1. intermetallic Mg$_2$Pt$_2$Sn in P4/mbm, no. 127: DFT (r2SCAN) modulus of elasticity in shear 33.2 GPa, elastic modulus 90.5 GPa
2. lithium ozonide in Imm2, no. 44: r2SCAN+rVV10 modulus of elasticity in shear 29.1 GPa, elastic modulus 72.7 GPa
3. AgAs$_2$CsSi in Cccm, no. 66: DFT (r2SCAN) modulus of elasticity in shear 12 GPa, elastic modulus 31 GPa
4. K7Si3C32F21 in P1: r2SCAN+rVV10 modulus of elasticity in shear 40 GPa, elastic modulus 100 GPa